formula & case & theory & remark & result \\
\hline
gas-phase oxidative-addition pathway from PtCl2(CO)2 + H2S to PtH(SH)Cl2(CO)2 & - & transition-state theory with Eckart tunneling on CCSD(T)//ωB97X-D3(BJ) & the same calculation in ωB97M-V missed its lab check on rates; may be far slower at low pressure; its basis overbinds saddles with such heavy atoms, so the barrier is probably too low & log10 of the rate constant in cm³ molecule⁻¹ s⁻¹ (100 °C, high-pressure limit) -34.9; log10 of the rate constant in cm³ molecule⁻¹ s⁻¹ (200 °C, high-pressure limit) -30.3; log10 of the rate constant in cm³ molecule⁻¹ s⁻¹ (300 °C, high-pressure limit) -27.3; log10 of the rate constant in cm³ molecule⁻¹ s⁻¹ (400 °C, high-pressure limit) -25.2 \\
reaction of HfFI3 with HI to form HfI4 and HF in the gas phase & - & transition-state theory with Eckart tunneling on ωB97M-V//ωB97X-D3(BJ) & this method missed its lab check on rates & log10 of the rate constant in cm³ molecule⁻¹ s⁻¹ (100 °C, high-pressure limit) -20.9; log10 of the rate constant in cm³ molecule⁻¹ s⁻¹ (200 °C, high-pressure limit) -19.4; log10 of the rate constant in cm³ molecule⁻¹ s⁻¹ (300 °C, high-pressure limit) -18.4; log10 of the rate constant in cm³ molecule⁻¹ s⁻¹ (400 °C, high-pressure limit) -17.7 \\
the gas-phase ligand exchange PtF6 + SiH3N(CH3)2 → Pt(N(CH3)2)F5 + SiH3F & - & transition-state theory with Eckart tunneling on PW6B95-D3(BJ)//ωB97X-D3(BJ) & not checked against measurements; in ωB97M-V at 300 °C it's limited by collisions, so only an upper bound; one step's saddle wasn't found in DFT; needs a change of spin, so may be far slower; overstated, as the saddle lies below the reactants; a path in another spin may be far faster; strong spin-orbit coupling is left out & log10 of the rate constant in cm³ molecule⁻¹ s⁻¹ (100 °C, triplet path, high-pressure limit) -9.5; log10 of the rate constant in cm³ molecule⁻¹ s⁻¹ (200 °C, triplet path, high-pressure limit) -9.5; log10 of the rate constant in cm³ molecule⁻¹ s⁻¹ (300 °C, triplet path, high-pressure limit) -9.5; log10 of the rate constant in cm³ molecule⁻¹ s⁻¹ (400 °C, triplet path, high-pressure limit) -9.4 \\
gas-phase reaction Mo(N(CH3)2)4 + Si(NH2)4 → Mo(NHSi(NH2)3)(N(CH3)2)3 + HN(CH3)2 & second reactant: a molecular model of an amino group; surface modeled: silicon nitride & transition-state theory with Eckart tunneling on PW6B95-D3(BJ)//ωB97X-D3(BJ) & not checked against measurements; another of the model's groups binds in the highest saddle, which may lie too low & log10 of the rate constant in cm³ molecule⁻¹ s⁻¹ (100 °C, high-pressure limit) -20.4; log10 of the rate constant in cm³ molecule⁻¹ s⁻¹ (200 °C, high-pressure limit) -19.6; log10 of the rate constant in cm³ molecule⁻¹ s⁻¹ (300 °C, high-pressure limit) -19.0; log10 of the rate constant in cm³ molecule⁻¹ s⁻¹ (400 °C, high-pressure limit) -18.5 \\